Within rev-vdW-DF2, the band of the symmetric Si-Cl stretch of Cl bonded to Si (mixed with the Si-Si stretch of SiH bonded to two Cl and Si; one mode per cell) at the reacting site after the step SiH2Cl2(g) → SiHCl2* + H* (at the two atoms of one dimer (bare Si and bare Si)) on clean Si0.5Ge0.5(001)-2×1 (2.5 nm² cell) (remark: the product may have lower forms) is found to have a harm. freq. of 510 1/cm. the breaking of the Si-N bond in a cluster model of SiCN, Si(NH2)3-N(CH3)SiH3, on reaction with OH⁻ in the aqueous phase (3 further explicit waters, etchant at 1 mol/L, associative path) was studied in r²SCAN-D4/SMD//B3LYP-D4 (remark: this method missed its lab check; ωB97M-V's Si-N barriers are far below those from measured etch rates), where its largest free energy barrier at 25 °C measured from the reactants or any preceding minimum equals 61.3 kJ/mol and its log₁₀(k_TST/s⁻¹) per bond (25 °C, [etchant] = 1 M) equals 2.0. Cobalt replacing silicon in titanium silicocarbide (Ti3SiC2) (P6_3/mmc, No. 194) was studied in RPBE on r²SCAN geometries, where its Co site moment, m(Co) equals 0.0 Bohr magnetons. an unsupported 5-cation-layer ZrO2 (111) slab cleaved from the monoclinic P21/c phase (with 3 HCl taken up on each face per 49 Å² cell) was studied in r²SCAN+rVV10 (remark: not checked against measurements; sensitive to the arrangement of H), where its absolute value of the vacuum-level discontinuity across the film equals 0.00 eV and its ionisation potential shift relative to the clean slab (measured from the bulk valence band maximum, averaged over the two faces) equals 1.14 eV. The reaction [C2H5O]* + Hf(NEtMe)4 → NEtMe* + [C2H5O]Hf(NEtMe)3 (Hf(NEtMe)4 = tetrakis(ethylmethylamido)hafnium) at a full inhibitor layer of ethanol (bound by EtOH → C2H5O* + ½ H2; 5.7 per nm²), less one molecule per cell, on Ru (0001), bare (1.57 nm² cell) was studied in r²SCAN+rVV10 (remark: an unconfirmed saddle), where its QTAIM charge of the reacting Ru atom at the transition state equals 0.08 e, its QTAIM charge of the reacting O atom at the transition state equals -1.26 e, its QTAIM charge of the reacting Hf atom at the transition state equals 2.51 e and its QTAIM charge of the reacting N atom at the transition state equals -1.13 e. Within LDA, wurtzite AlN with 16.7% Be and 16.7% Si on the cation sublattice (stress-free, one quasi-random Al32Be8Si8N48 cell) (remark: the same calculation in r2SCAN+rVV10 missed its lab check) is found to have an ordinary component of the high-frequency dielectric tensor, E ⊥ c of 4.55 and an ε∞ parallel to c of 4.77. Within optB88-vdW//rev-vdW-DF2, CHCHO(ads) → C2H2(ads) + O(ads) on the Cu(111) surface (remark: not checked against measurements) is found to have a reaction energy with each species adsorbed separately of 0.61 eV. Within harmonic transition-state theory on r²SCAN+rVV10//rev-vdW-DF2, the reaction NH2* → NH* + H* on Al/Sc-terminated Al3Sc(111) (remark: the same calculation in rev-vdW-DF2 missed its lab check on barriers) is found to have a log10(kf/s⁻¹) at 200 °C of 3.9, a log10(kf/s⁻¹) at 300 °C of 5.5, a log10(kf/s⁻¹) at 400 °C of 6.7 and a log10 of the site-normalized backward rate constant in s⁻¹ at unit coverages, 300 °C of -1.1. Within LAK, CaHg3 (P6_3/mmc, No. 194) (r2SCAN structure) is found to have an average Fermi velocity of 9.20 ×10⁵ m/s. Within a collision-limit estimate on PBE0-D3(BJ), the gas-phase reaction [W(NH2)5]2 → 2 W(NH2)5 (remark: not checked against measurements; a ground state's spin is unsure; at the collision or kT/h limit) is found to have a maximum possible log10 k∞ at 200 °C, k∞ in s⁻¹ of 13.0. a free-standing (110) film of 8 cation layers cut from monoclinic (P21/c) HfO2 (with 4 H2O taken up on each face per 38 Å² cell) was studied in r²SCAN+rVV10 (remark: not checked against measurements), where its mean metal–ligand bond distance ⟨d⟩ in metal layer 1 numbered from the surface and averaged over the two faces equals 2.122 angstrom, its mean metal–ligand bond distance ⟨d⟩ in metal layer 2 numbered from the surface and averaged over the two faces equals 2.124 angstrom, its mean metal–ligand bond distance ⟨d⟩ in metal layer 3 numbered from the surface and averaged over the two faces equals 2.126 angstrom and its mean metal–ligand bond distance ⟨d⟩ in metal layer 4 numbered from the surface and averaged over the two faces equals 2.126 angstrom. Within rev-vdW-DF2, a 4-atom Ni cluster on CH3-terminated Si(111), with one CH3 per top-layer Si atom (unreacted with the surface) (remark: the same calculation in r2SCAN+rVV10 missed its lab check; may include a change of the surface itself; an atom lies within the surface; the flat form isn't level) is found to have an energy of the heaped or upright form less the flat-lying form of 0.61 eV. Within r²SCAN-D4//ωB97X-D3(BJ), gaseous Hnacnac (name: N,N'-dimethyl-2,4-pentanediimine (enamine)) is found to have an adiabatic ionization energy of 6.72 eV. Zr interstitial in a-Ta2N (relaxed from the largest voids, mean over sites) was studied in PBEsol on r²SCAN geometries (remark: the same calculation in r2SCAN missed its lab check; a learned potential made the glass; other atoms move most in some hops; the glass settled further at some sites; single hops understate the barrier to diffusion), where its lowest single-hop migration barrier equals 2.55 eV and its solution energy at the saddle point of the lowest-barrier hop, relative to bulk Zr equals 1.70 eV. Within PBEsol ΔSCF on HSE06 geometries, an O atom (bonded to 4 In at 2.07 to 2.23 Å; 6.7 Å into the amorphous In2O3 from the interface) in a stack of amorphous HfO2 on an amorphous In2O3 substrate (remark: atoms' shifts narrowly missed their lab check; one small model of the interface) is found to have an O 1s chemical shift from the average binding energy in the bulk-like region of the amorphous In2O3 of 0.29 eV, an O 1s binding-energy shift in the initial-state approximation, referenced to the mean line inside the amorphous In2O3 layer of 0.21 eV and an O 1s final-state shift vs. the mean BE inside the a-In2O3 layer of 0.08 eV. Within harmonic transition-state theory on RPBE//rev-vdW-DF2, SiH3SiH2SiH2(ads) → SiH2SiH2(ads) + SiH3(ads) on hexagonal MoSi2(10-11) (Si termination) (remark: a bond is so stretched that an adsorbate may be little more than its pieces; only an estimate, as no saddle converged; further bonds break past the saddle) is found to have a log10(kf/s⁻¹) at 200 °C of 2.7, a log10(kf/s⁻¹) at 300 °C of 4.5 and a log10(kf/s⁻¹) at 400 °C of 5.7. The reaction O-GaEt2* + H2O → O-GaEt(OH)* + C2H6 (co-reactant's ligand exchange; following O-H* + GaEt3 → O-GaEt2* + C2H6; the grafted Ga is bonded to one O and one OH of the surface) on hydroxyl-covered β-Ga2O3(010) surface bearing 5.8 terminal and 5.8 bridging OH groups nm⁻² (1.37 nm² cell) was studied in transition-state theory on ωB97M-V//r²SCAN+rVV10 (remark: r2SCAN+rVV10 missed its lab check on barriers; a higher saddle may lie on the way; a lower path may exist; the barrier may be largely the molecule's release from another site), where its log₁₀ of the first-order rate constant for reaction from the adsorbed state, in s⁻¹, at 300 °C equals 0.2 and its log₁₀ of the first-order rate constant for reaction from the adsorbed state, in s⁻¹, at 400 °C equals 2.1. An O atom (bonded to 4 In; to 3 In without the defect; 2.57 Å from the defect) at interstitial H (charge -1; as H on metal; nearest metals In at 1.9 Å, In at 2.3 Å, In at 2.9 Å, Ga at 3.1 Å and Ga at 3.4 Å) in In-Ga-Zn oxide (amorphous, 10:1:1 metal atomic ratio) was studied in r2SCAN (remark: not checked against measurements; a learned potential made the glass; usually not the lowest form at this charge; without the cell's charged background, about 0.2 eV higher per unit of positive charge; with the core hole its sign may differ), where its initial-state O 1s core-level binding energy shift relative to the O average in the defect-free film equals -0.22 eV and its change in the atom's initial-state O 1s binding energy on introducing the defect equals -0.02 eV. the 180° domain wall on (10-10) in wurtzite AlN (the zigzag inversion boundary IDB*, at +1% biaxial strain across the polar axis) was studied in r²SCAN+rVV10 (remark: not checked against measurements; small changes of the gap are unreliable), where its calculated Eg (of a single domain, on the supercell's k-mesh) equals 4.68 eV, its calculated Eg (with the walls, on the supercell's k-mesh) equals 4.56 eV, its VBM shift relative to a single domain equals 0.08 eV and its conduction band edge energy referenced to the single-domain conduction band edge equals -0.03 eV. an O vacancy holding one H in amorphous In-Ga-Zn oxide (In:Ga:Zn = 3:1:2) (mean over sites) was studied in r2SCAN (remark: a learned potential made the glass; not checked against measurements), where its energy of reaction per H for incorporation of H from H2 gas into the vacancy, q = 0 before and +1 after filling, EF at CBM (negative = exothermic) equals -0.77 eV and its energy of reaction per H for incorporation of H from H2 gas into the vacancy, q = +2 before and +1 after filling, EF at CBM (negative = exothermic) equals -0.04 eV. ScSn2 (I4_1/amd, No. 141) (r2SCAN structure) was studied in r²SCAN + SOC, where its average Fermi velocity equals 6.12 ×10⁵ m/s. SiO adsorbed on Si-terminated t-WSi2(112) was studied in detailed balance with unit sticking on optB88-vdW//rev-vdW-DF2 (remark: the same calculation in rev-vdW-DF2 missed its lab check on binding energies), where its base-10 logarithm of the desorption rate constant in s⁻¹ at 200 °C equals -7.6, its base-10 logarithm of the desorption rate constant in s⁻¹ at 300 °C equals -3.5 and its base-10 logarithm of the desorption rate constant in s⁻¹ at 400 °C equals -0.6. Within harmonic transition-state theory on optB88-vdW//rev-vdW-DF2, the reaction NiCl2* + SiCl3* → NiCl* + SiCl4* on the Si-terminated NiSi2(111) surface (remark: the same calculation in rev-vdW-DF2 missed its lab check on barriers; only an estimate, as no saddle converged; further bonds break past the saddle) is found to have a log10 of the site-normalized backward rate constant in s⁻¹ at unit coverages, 300 °C of 8.2. Al-site P in the Σ5 (310)/[001] symmetric tilt GB of RuAl with the CsCl structure (1.18 solute atoms per nm²) was studied in r2SCAN (remark: not checked against measurements), where its segregation energy at the most favorable site relative to the corresponding bulk RuAl site, negative if segregating equals -0.61 eV. the gas-phase ligand exchange Si(CH3)3(N(CH3)2) + AlCl3 → SiCl(CH3)3 + Al(N(CH3)2)Cl2 was studied in PW6B95-D3(BJ)//ωB97X-D3(BJ) (remark: not checked against measurements; the saddle lies below the separated products), where its 298 K activation enthalpy for the singlet channel measured from the separated-reactant asymptote equals -19.4 kJ/mol. Within RPBE//r²SCAN+rVV10, the etch step CH3F(g) → CH3 (on 1 O) + F (on 2 In) (CH3F breaking its C-F bond) on bixbyite-structured In2O3 (111) surface without adsorbates (1.78 nm² cell) (remark: not checked against measurements) is found to have an adsorption energy of the pre-reaction complex (negative if exothermic) of -0.17 eV and a relative energy of the product (separated reactants = 0) of -1.34 eV. Within RPBE//rev-vdW-DF2, adsorbed CHCO on Mo(111) (remark: the same calculation in rev-vdW-DF2 missed its lab check) is found to have an E_form (ref. CH4(g), H2O(g), H2(g)) of 2.11 eV. Within HSE06, wurtzite Al0.67Sc0.33N with In on 4.17% of the cation sites (stress-free, one quasi-random Al30Sc16In2N48 cell) is found to have an ε⊥^S (static, E ⊥ c) of 9.35 and an εzz (static, z ∥ c) at constant strain of 12.82. An In atom (bonded to 5 O; 3.32 Å from the defect) at an O vacancy (charge 0; the missing O was bonded to 2 Ga and 1 Zn; nearest metals Ga at 1.4 Å, Ga at 1.6 Å, Zn at 2.2 Å, Ga at 3.3 Å and In at 3.3 Å) in reduced-density amorphous InGaZnO4 (ρ = 5.24 g cm⁻³) was studied in LAK on r²SCAN geometries (remark: such values missed their lab check, which had only other elements; a learned potential made the glass), where its C_Q (e²qQ/h) of ¹¹⁵In equals 251 MHz. Interstitial Mg in ZnTe (F-43m) (with the pure elements as reservoirs) was studied in r²SCAN+rVV10 with HSE06 band edges (remark: a lower state may be missing; not checked against measurements), where its formation energy with the Fermi level at midgap equals 1.16 eV and its most stable charge state with the Fermi level at midgap equals 2 e. Within HSE06 on r²SCAN geometries, a Ga atom (bonded to 4 O; 3.44 Å from the defect) at an O vacancy (charge 0; the missing O was bonded to 2 Ga and 2 Zn; nearest metals Ga at 1.4 Å, Ga at 1.6 Å, Zn at 2.1 Å, Zn at 2.6 Å and Ga at 3.4 Å) in amorphous Ga-Zn oxide (Ga:Zn = 2:1) (remark: such values missed their lab check; a learned potential made the glass; the sign means little, as η is near 1) is found to have a C_Q(⁷¹Ga) of -9.0 MHz. Within r2SCAN, Cu interstitial in a-SiOCN with 11% H (charge +1, mean over cells' lowest sites) (remark: the glass is a bond-switching model) is found to have a net Bader charge of Cu of 0.63 e and a N↑ − N↓ of 0 Bohr magnetons.